DFT results

RPBE run on orthorhombic Al2B4PN5 [C222] (remark: doubtful: it includes the strain energy of another functional's geometry) finished: enthalpy of formation = -0.74 eV per atom
MACE-MPA-0 (machine-learned potential) run on orthorhombic HfSnGeSiO8 [Imm2] finished: enthalpy of formation = -2.42 eV per atom
PBEsol run on tetragonal NaAgSc2Se4 [P4/mmm] finished: enthalpy of formation = -1.18 eV per atom
PBEsol run on Cu3AgIn4S8 [C2] finished: enthalpy of formation = -0.45 eV per atom